GeSiO4 in Pmn21, neutral Si-on-Ge antisite, 48-atom cell, from the pure elements by optB88-vdW (remark: doubtful: it includes the strain energy of another functional's geometry) -> energy of formation -3.83 eV
zinc-blende SiGe in F-43m, neutral Si vacancy, 54-atom cell, Ge-rich by PBE (remark: doubtful) -> energy of formation 2.09 eV
GaSc₅N₆ in Pm, neutral native Ga interstitial (Gaᵢ), 24-atom supercell, referenced to the pure elements by PET-OMat-S (machine-learned potential) -> energy of formation 4.31 eV
tungstic oxide in Pm3̄m, neutral native O interstitial (Oᵢ), supercell of 32 atoms, under oxygen-rich conditions by PBEsol -> energy of formation 3.50 eV